Computed values

Compound	Symmetry	Case	Functional	Result	expt.
ordered Mg₀.₂₅Zn₀.₇₅S₀.₅Se₀.₅	R3m, #160	-	DFT-r2SCAN	energy of formation -1.04 eV/atom	-
Nb₃Mo₄Cu	I4/mmm, #139	-	DFT-HSE06	density of states within about 0.2 eV of the Fermi level 0.735 states/eV per atom; shear modulus (Hill average) 50.43 GPa; Young's modulus (Hill average) 140.6 GPa; elastic constant C11 298.2 GPa; elastic constant C12 194.9 GPa; elastic constant C13 171.1 GPa	-
HgCd₂STe₂	Cm, #8	-	DFT-r2SCAN	mean electron mass 0.06 m_e	-
MgCd2HgSe4	I-42m	+2.4% biaxial strain in the (001) plane	DFT-PBEsol	lowest optical phonon at the zone centre (negative if imaginary) 35.30 cm⁻¹	-
Sn₃O₄ (tritin tetraoxide)	Pbam, #55	cell parameters taken from Pb₃O₄	DFT-HSE06	calculated band gap 1.51 eV	Sn3O4 (phase not stated): optical gap = 2.62 eV (hydrothermally grown microspheres)
ordered Mg₀.₆Zn₀.₄O	R-3m, #166	-	DFT-HSE06	calculated band gap 4.73 eV	-
TiIrCoGe	I-4m2	-	DFT-PBEsol	lowest optical phonon at the zone centre (negative if imaginary) 118.6 cm⁻¹	-
HfTa2W3	Cmm2	on the lattice of TiTa2W3	HISS+SOC	calculated band gap 0.00 eV	-